W [Im-3m], ordered alloy with Cu on 1 of 16 W sites, neutral W15Cu cell of symmetry Pm-3m, in tension along [100], other stresses relaxed by DFT (r2SCAN) => distance between the W-W neighbours that the load stretches most (at 0% tensile strain) 3.154 Å, distance between the W-W neighbours that the load stretches most (at 1% tensile strain) 3.188 Å, distance between the W-W neighbours that the load stretches most (at 2.5% tensile strain) 3.241 Å, distance between the W-W neighbours that the load stretches most (at 5% tensile strain) 3.329 Å, distance between the W-W neighbours that the load stretches most (at 7.5% tensile strain) 3.417 Å, distance between the W-W neighbours that the load stretches most (at 10% tensile strain) 3.503 Å